Compound	Space group	Case	Method	Result
HfSi5CGe5	P3m1, no. 156	-	HSE06	near-Fermi-level density of states (DOS, window half-width ≈ 0.4 eV) 0.168 states/eV per atom
intermetallic Ta3AgAu	Fmm2, no. 42	Fmm2 ordered phase	r²SCAN	volume per atom 17.5 Å³ per atom
Ba2CaTcO6 (barium calcium technetium oxide)	I4/m, no. 87	-	r²SCAN	volume per atom 14.6 Å³ per atom
In2AlS4 (indium aluminum sulfide)	I-4, no. 82	-	PET-MAD-S 1.6 (machine-learned potential)	elastic tensor component C11 50.85 GPa; elastic tensor component C12 24.34 GPa; elastic tensor component C13 26.51 GPa; elastic tensor component C33 23.93 GPa; elastic tensor component C44 20.06 GPa